When InAl2N3 (space group No. 156) (under an applied pressure of 3 GPa) is calculated with HSE06, the calculated direct gap Eg,dir is 2.371 eV.
When SrCu5 (space group No. 216) is calculated with PET-OMAD-S (machine-learned potential), the ΔHf is 0.08 eV per atom.
When C5N4 (space group No. 161) (under an applied pressure of 0.5 GPa) is calculated with HSE06+D3, the calculated direct gap Eg,dir is 7.528 eV.
We ran PBEsol on Al2HF5 (space group No. 5) and found that its compression modulus is 35 GPa.
When Zn2PbGeP4 (space group I-4) is calculated with PBE0, the E_mix (ref. ZnGeP2 and ZnPbP2, both I-42d) is 10.56 meV/atom.
When K2ZnPbO4 (space group No. 10) is calculated with PBEsol, the lowest q = 0 optical phonon frequency ν_opt (minus sign if imaginary) is 86.36 cm⁻¹.
When Mo2W5 (space group R-3m) is calculated with PBEsol+DMFT, the largest screened d-shell local moment in the paramagnetic phase is 0.023 Bohr magnetons, the highest instantaneous on-site magnetic moment of the d electrons is 1.718 Bohr magnetons and the quasiparticle mass renormalization is 1.027.
When ZrPd2Ag (space group No. 139) is calculated with HSE06, the cell volume per atom is 16.7 Å3/atom.